Within GGA-PBEsol, CsKCa2P2 (P4mm) is found to have a heat of formation of -0.81 eV per atom. Within PET-OMat-S (machine-learned potential), Zr4Pt3NiGe4 (R3m, #160) is found to have a heat of formation of -0.94 eV per atom. Within r2SCAN meta-GGA, BeCd4SSe4 (R3m, #160) is found to have a heat of formation of -0.74 eV per atom. Mg2VO4 (C2/m, #12) was studied in r2SCAN meta-GGA, where its heat of formation equals -2.73 eV per atom. Ti2ZnGa (P4/mmm, #123) was studied in HSE06 hybrid DFT, where its heat of formation equals -0.35 eV per atom. MgCo2P2 (I4/mmm, #139) was studied in r2SCAN+rVV10, where its heat of formation equals -0.58 eV per atom. Within GGA-PBEsol, ordered TaAs1.25P0.75 (P1, #1) is found to have a heat of formation of -0.61 eV per atom. Within GGA-PBEsol, Ba2SbZnN (P4/mmm, #123) is found to have a heat of formation of -0.33 eV per atom.